Computed values

1. 4H-SiC (P63mc): PET-MAD-S 1.6 (machine-learned potential) (remark: doubtful: it includes the strain energy of another functional's geometry) total energy with respect to the R-3m structure -859.5 meV atom⁻¹
2. Ni3Fe (Pmmn): r2SCAN (remark: doubtful: it includes the strain energy of another functional's geometry) total energy with respect to the R-3m structure -81.97 meV atom⁻¹
3. PdNi (Pm-3m, #221): SevenNet-l3i5 (machine-learned potential) total energy with respect to the R-3m structure -22.39 meV atom⁻¹
4. NbMo (Cmmm, #65): WC (remark: doubtful: it includes the strain energy of another functional's geometry) total energy with respect to the R-3m structure -348.1 meV atom⁻¹
5. PtTe (Fm-3m, #225): r2SCAN (remark: doubtful: it includes the strain energy of another functional's geometry) total energy with respect to the R-3m structure 169.2 meV atom⁻¹
6. ordered PbS0.5Se0.5 (P4/mmm, #123): SevenNet-l3i5 (machine-learned potential) total energy with respect to the R-3m structure 6.58 meV atom⁻¹
7. SnGe (P63mc): PBE total energy with respect to the R-3m structure -60.47 meV atom⁻¹
8. zinc-blende Si0.5Ge0.5: r2SCAN+SOC (remark: doubtful: it includes the strain energy of another functional's geometry) total energy with respect to the R-3m structure 6.91 meV atom⁻¹
9. indium (C2/m, #12): revPBE (remark: doubtful: it includes the strain energy of another functional's geometry) total energy with respect to the R-3m structure -0.41 meV atom⁻¹
10. CuPt-ordered In0.5Ga0.5Sb (R3m, #160): PBE+D4 (remark: doubtful: it includes the strain energy of another functional's geometry) total energy with respect to the R-3m structure -65.56 meV atom⁻¹
11. ordered Mg0.75Zn0.25O (P4/mmm, #123): PET-MAD-S 1.6+D3(BJ) (machine-learned potential) total energy with respect to the R-3m structure -2.62 meV atom⁻¹
12. wurtzite GaP (P63mc): PBE total energy with respect to the R-3m structure -122.1 meV atom⁻¹
13. ordered Hf0.5Zr0.5O2 (Cmmm, #65): PBE total energy with respect to the R-3m structure -32.92 meV atom⁻¹
14. monoclinic calcium carbide-II: r2SCAN+D4 (remark: doubtful: it includes the strain energy of another functional's geometry) total energy with respect to the R-3m structure -49.63 meV atom⁻¹
15. HfTaO4 (I41/a, #88): MACE-MPA-0 (machine-learned potential) total energy with respect to the R-3m structure -32.90 meV atom⁻¹
16. MnCl2 (P-3m1): SevenNet-0 (machine-learned potential) (remark: not the ground state; doubtful: it includes the strain energy of another functional's geometry) total energy with respect to the R-3m structure -0.55 meV atom⁻¹
17. CoFe (Cmmm, #65): EAM (force field) total energy with respect to the R-3m structure -45.32 meV atom⁻¹
18. CdCl2 (Fm-3m): LDA total energy with respect to the R-3m structure 204.9 meV atom⁻¹
19. lithium cobalt oxide (P63mc, #186): revPBE (remark: doubtful: it includes the strain energy of another functional's geometry) total energy with respect to the R-3m structure 17.35 meV atom⁻¹
20. TiS (F-43m): PBEsol (remark: doubtful: it includes the strain energy of another functional's geometry) total energy with respect to the R-3m structure 494.9 meV atom⁻¹
21. 1T-tungsten disulfide (P-3m1, #164): r2SCAN+rVV10 (remark: doubtful: it includes the strain energy of another functional's geometry) total energy with respect to the R-3m structure 3.96 meV atom⁻¹
22. hcp Ag (P63/mmc), started as hcp: LDA (VWN) (remark: doubtful: it includes the strain energy of another functional's geometry) total energy with respect to the R-3m structure 3.24 meV atom⁻¹
23. PbC (P63/mmc, #194): PET-MAD-S 1.6 (machine-learned potential) total energy with respect to the R-3m structure 989.5 meV atom⁻¹
24. lonsdaleite (C) (P63/mmc): r2SCAN+rVV10 total energy with respect to the R-3m structure 88.93 meV atom⁻¹